First-principles data

Crystal	Space group	Case	Method	Remark	Result
perovskite SrTiO3 with 3 Ba for Sr in 4 formula units	-	lowest arrangement found, (110) film at -2% biaxial strain, space group Pmm2, pseudocubic axes a ≤ b, single domain at 0 K and fixed strain	r2SCAN+rVV10 with PBEsol's Born charges and ε∞	this method missed its lab check; for one orientation of the dopants; the cell is polar, so this may be a frozen ferroelectric's response; omits the quantum motion that keeps real SrTiO3 non-polar	lowest principal static permittivity 47.0; middle principal static permittivity 62.1; highest principal static permittivity 166
the aqueous equilibrium [TiF(OH)(H2O)4]²⁺ ⇌ [TiOF(H2O)4]⁺ + H⁺	-	-	DLPNO-CCSD(T)/CBS//B3LYP-D4 plus ωB97M-V/SMD solvation with no outer waters and a literature proton hydration energy	the same calculation in ωB97M-V/SMD missed its lab check; the method's mean absolute error on like measurements is 4.4 log units	pKa at 25 °C -14.2
SiO2 on (001)-oriented Si (structure model 2)	-	Si dangling bond (backed by three Si, a centre of the Pb family) near the interface, 1.1 Å into the Si from interface 1, total charge 0, reaction: Si• + H2 → Si-H + H	hybrid DFT (HSE06)	one path at one site in one model; the released atom ends up bonded, not free; this method missed its lab check	energy of the initial state relative to the neutral dangling bond alone and H2 in the gas 0.20 eV; energy of the transition state relative to the neutral dangling bond alone and H2 in the gas 1.10 eV; reaction energy from separated reactants to separated products 1.19 eV
buckled-dimer p(2×2) phase of the clean (100) face of germanium	-	SiH3Cl adsorbed, 1.28 nm² periodic slab model	transition-state theory on optB88-vdW//r2SCAN+rVV10	not checked against measurements	Arrhenius activation energy of molecular desorption (250 °C) 0.37 eV; log10 of the rate constant of molecular desorption in s⁻¹ (150 °C) 10.7; log10 of the rate constant of molecular desorption in s⁻¹ (250 °C) 11.6; log10 of the rate constant of molecular desorption in s⁻¹ (350 °C) 12.1; log10 of the rate constant of molecular desorption in s⁻¹ (450 °C) 12.5
reaction MoO2Cl2* + B* → MoO2Cl* + BCl* on the Mo(110) surface	-	-	optB88-vdW//rev-vdW-DF2	this method puts whole depositions too far uphill	reaction energy (each species adsorbed separately) 0.28 eV
surface reaction chain-C6(ads) → 2 CCC(ads) on the Si-terminated (111) surface of NiSi2	-	chain-C6: a chain of bare carbon atoms	RPBE//rev-vdW-DF2	the surface itself rearranges; a much lower path may exist	activation barrier from the adsorbed reactant 2.14 eV
bare Ru(0001) slab	-	reaction Ta(NtBu)(NMe2)3 → C10H26N4Ta* + H* (by C-H scission; Ta(NtBu)(NMe2)3 = (tert-butylimido)tris(dimethylamido)tantalum) at a full inhibitor layer of (dimethylamino)trimethylsilane (bound by SiMe3(NMe2) → SiC5H14N* + ½ H2; 1.9 per nm²), 1.57 nm² periodic slab model	rev-vdW-DF2//r2SCAN+rVV10	not checked against measurements; the inhibitors move aside, over an unknown barrier	reaction energy (from the separated reactants to the adsorbed products) 0.40 eV
rutile SnO2	P42/mnm	Mo on Sn's site, charge +2	hybrid DFT (HSE06)	-	on-site force constant of Mo (softest direction) 23.6 eV/Å²; on-site force constant of Mo (intermediate direction) 27.0 eV/Å²; on-site force constant of Mo (stiffest direction) 38.7 eV/Å²
Pca2₁ Hf0.5Zr0.5O2 with Ga on 3.12% and Ta on 3.12% of the cation sites	-	stress-free, one SQS (Hf15Zr15GaTaO64), homogeneous switching, polar layers become spacers and spacers become polar	DFT (LDA)	not checked against measurements; another path to the same state is lower	switching barrier 121.8 meV per formula unit
AbC/AcB structure of antiparallel (AP) bilayer ZrSe2	-	vertical pressure P_z = 2 GPa, site labels in bottom-up order, uppercase anions	DFT (LDA)	not checked against measurements; rough, as the gap is nearly or fully closed	interlayer spacing between the facing atomic planes 2.738 Å; electrostatic potential step (vacuum above minus below) 133.4 mV; interlayer shear mode of rigid layers 18.4 cm-1; interlayer breathing mode of rigid layers 47.5 cm-1; mean electrostatic potential at the upper layer's atoms minus the lower's 106.9 mV
gaseous LaCl3(PH3)⁻	-	doublet, anion of: trichloro(phosphine)lanthanum	ωB97X-D3(BJ)	-	Hirshfeld charge on the La atom 0.24 e; least positive Hirshfeld charge on one Cl atom -0.44 e; most positive Hirshfeld charge on one Cl atom -0.41 e; Hirshfeld charge on the phosphine ligand 0.02 e; Hirshfeld spin population on the La atom 0.81; Hirshfeld spin population on each Cl atom 0.01
4H-silicon carbide	P63mc, no. 186	silicon on the carbon site neighboring a chlorine substitutional on carbon, 4H polytype, charge +3, C1 symmetry, local vibrational mode: the 2nd highest of 2, in a phonon gap	DFT (r2SCAN)	-	share of the mode's kinetic energy (on the defect's Si) 0.45; share of the mode's kinetic energy (on a Si 2.14 Å from the defect's Si, the higher in share of 2 such) 0.24; share of the mode's kinetic energy (on a Si 2.14 Å from the defect's Si, the lower in share of 2 such) 0.12; angle of the motion from the c axis (for the defect's Si) 49 degrees
amorphous InGaZnO4 of low density (5.53 g/cm³)	-	O atom (neighbours Ga at 1.84 Å (which has 4 O), Ga at 1.85 Å (4 O), Zn at 2.05 Å (5 O); 3.44 Å from the defect) at an O vacancy (charge 0; the missing O was bonded to 2 In and 1 Ga; nearest metals In at 1.5 Å, In at 2.0 Å, Ga at 2.9 Å, Ga at 3.2 Å and In at 3.2 Å), 1 eV broadening, energy scale calibrated to ZnO's measured peak	r2SCAN with a full core hole	such values missed their lab check; a learned potential made the glass	onset of the O K-edge absorption (where the cross-section reaches 0.25 Mb) 532.23 eV; centroid of the O K-edge absorption (over 528 to 548 eV) 538.80 eV; peak energy of the O K-edge absorption (1st of 4 peaks) 534.9 eV; peak energy of the O K-edge absorption (2nd of 4 peaks) 537.2 eV; peak energy of the O K-edge absorption (3rd of 4 peaks) 540.2 eV; peak energy of the O K-edge absorption (4th of 4 peaks) 546.1 eV
Sc-substituted polar orthorhombic ZrO2 with Sc on 12.5% of cation sites and 3.12% of the O sites vacant to compensate it	-	σ = 0, single SQS configuration, Zr28Sc4O62	r2SCAN+rVV10	the polar phase is strongly distorted	effective coordination number of Sc 6.2; mean bond length of Sc 2.136 Å; effective coordination number of Zr 6.6; mean bond length of Zr 2.139 Å; effective coordination number of O 3.4; mean bond length of O 2.140 Å
dissociation of adsorbed SiHF into SiH* and F* on Si-terminated TaSi2(10-12)	-	-	harmonic transition-state theory on r2SCAN+rVV10//rev-vdW-DF2	the same calculation in rev-vdW-DF2 missed its lab check on barriers; the surface itself rearranges	log10 of the forward rate constant in s⁻¹ (200 °C) 5.4; log10 of the forward rate constant in s⁻¹ (300 °C) 6.7; log10 of the forward rate constant in s⁻¹ (400 °C) 7.6; log10 of the backward rate constant in s⁻¹ (300 °C, per site at unit coverages) 6.8
HfI4 on α-quartz SiO2(0001) with 9.7 geminal silanols per nm²	-	intact molecule, surface coverage 0.70 nm^-2	r2SCAN+rVV10	-	shortest bond from adsorbate Hf to surface O 2.35 Å; shortest hydrogen bond (O-H···I, from the surface's H to the acceptor) 2.68 Å; largest change in Hf-I bond length on adsorption 0.062 Å
isolated Ne⁰–Tc⁰ atom pair	-	lowest state found, positive when the dipole vector (− to +) points toward Tc	scalar-relativistic r2SCAN	-	dipole moment (0.2 Å apart) 1.32 D; dipole moment (0.25 Å apart) 0.07 D; dipole moment (0.3 Å apart) -0.42 D; dipole moment (0.35 Å apart) -0.14 D; dipole moment (0.4 Å apart) 0.07 D; dipole moment (0.45 Å apart) -0.23 D
amorphous mixed oxide of indium, gallium and zinc in the atomic proportions 1:3:6	-	Ga atom (bonded to 4 O; 3.85 Å from the defect) at an O vacancy holding one H (charge -1; as H on metal; the missing O was bonded to 2 In, 1 Ga and 1 Zn; nearest metals In at 2.0 Å, Zn at 2.0 Å, Ga at 2.5 Å, In at 2.6 Å and Zn at 3.1 Å)	LAK on r2SCAN geometries	such values missed their lab check; a learned potential made the glass; the structure isn't a minimum in HSE06; metals trap two of the electrons, and in HSE06 such forms are almost never as stable as charge +1; includes a lasting rearrangement of the glass	quadrupole coupling C_Q of ⁷¹Ga 17.2 MHz
bond scission in SiHCH3* yielding SiCH3* + H* on hexagonal MoSi2(10-11) terminated by Si atoms	-	-	optB88-vdW//rev-vdW-DF2	not checked against measurements	reaction energy (each species adsorbed separately) -0.51 eV
m-zirconia	-	interstitial hydrogen atom neighboring a scandium substitutional on zirconium, charge 0, C1 symmetry, local vibrational mode: the 2nd highest of 3, a bend or wag of H across its bond to O	DFT (r2SCAN)	-	share of the mode's kinetic energy (on the defect's H) 0.88; share of the mode's kinetic energy (on an O 0.98 Å from the defect's H) 0.05
RuAl (CsCl structure) Σ3 (112)[1-10] STGB containing Sn substituted for Al	-	GB solute coverage = 1.15 atoms nm⁻²	DFT (r2SCAN)	not checked against measurements	segregation energy from the same sort of site in bulk RuAl (negative if bound) (most stable site) -0.08 eV
the gas-phase ion-pair formation e⁻ + AlMe2(NMe2) → AlMe2⁺ + NMe2⁻ + e⁻	-	-	B2GP-PLYP-D3(BJ)//ωB97X-D3(BJ)	not checked against measurements	thermochemical threshold energy at 0 K 9.71 eV
amorphous mixed oxide of indium, gallium and zinc in the atomic proportions 3:1:2	-	O atom (neighbours In at 2.09 Å (which has 6 O), Zn at 2.15 Å (5 O), In at 2.21 Å (6 O), In at 2.29 Å (6 O)), pristine, quenched model 7	DFT (r2SCAN)	not checked against measurements; a learned potential made the glass	initial-state O 1s binding-energy shift (relative to its element's mean in the defect-free film) -0.30 eV
S at the coincidence interface of Rh(111) with N-terminated TiN(111)	-	one solute atom per 1.00 nm², matched at 16:13 surface cells, rotated by 13.9°, TiN strained by -0.4% and -0.4%	DFT (r2SCAN)	not checked against measurements; an idealized interface, with no sites tried inside the TiN; the host has moments that may be an artifact	free-surface segregation energy from a substitutional site in bulk Rh (negative if bound) (solute on the TiN fracture surface) -0.57 eV